Task: estimate the HSE06 result for CuRuO4 [Pnc2].
Answer: maximum magnetic moment on an individual atom 1.39 μ_B, volume magnetization μ_0M 0.00 T and min(E_non-FM) − E_FM -151 meV per magnetic atom

Q: What does HSE06 give for tetragonal CuMg2InSe4 [I-42m] (temperature: 300)?
A: The HSE06 BTE lattice thermal conductivity κ_L in the best-conducting direction at 300 K is 6.58 W m⁻¹ K⁻¹, the average isotopically pure lattice thermal conductivity at 300 K (BTE, HSE06) is 6.40 W m⁻¹ K⁻¹, the fraction of the scattering of heat-carrying phonons arising from four-phonon (4ph) processes in an HSE06 Boltzmann transport calculation at 300 K is 21.0 %, the phonon mean free path at which the normalized cumulative κ_L reaches 0.5 (BTE with HSE06, T = 300 K) is 90.1 nm, the κ_L along a at 300 K (HSE06, BTE) is 6.58 W m⁻¹ K⁻¹ and the κ_lat along the b axis at 300 K from the phonon Boltzmann equation in HSE06 is 6.58 W m⁻¹ K⁻¹.

Q: What does HSE06 give for triclinic Nd(C4H10O4)Cl3·6H2O [P-1] (remark: 4f levels left out)?
A: The calculated E_g^dir is 6.79 eV.

Task: estimate the PBEsol result for CsCl-type MgRh [Pm-3m].
Answer: E_form -0.38 eV atom⁻¹

Q: What does r²SCAN+rVV10 give for kesterite Cu2BeSnS4?
A: The V/N is 18.2 Å3/atom.

Q: What does r2SCAN give for monoclinic Sc2Zr2N3 [C2/m]?
A: The r2SCAN resistivity of a square wire of width 8 nm at 300 K, including any spin-orbit correction is 62.8 micro-ohm cm, the electron Drude lifetime τ_D at T = 300 K from r2SCAN, with spin–orbit correction if any is 13.6 fs, the ρ_ph(77 K) from Ziman's formula (r2SCAN, with any SOC correction) is 3.02 micro-ohm cm, the ħω_p (r2SCAN, incl. any SOC correction) is 3.03 eV, the temperature coefficient of the phonon-limited resistivity at 300 K is 0.442 % per K and the ratio of worst-direction to best-direction resistivity in r2SCAN, after any SOC correction is 1.39.

Q: What does r2SCAN give for an orthorhombic MgZnSnO4(121) slab [Imma]?
A: The surface energy γ is 1.58 J/m^2.

Task: estimate the r²SCAN+rVV10 result for monoclinic YMo2SbO9 [C2/c].
Answer: mass density 4.58 g/cm^3 and cohesive energy 5.85 eV atom⁻¹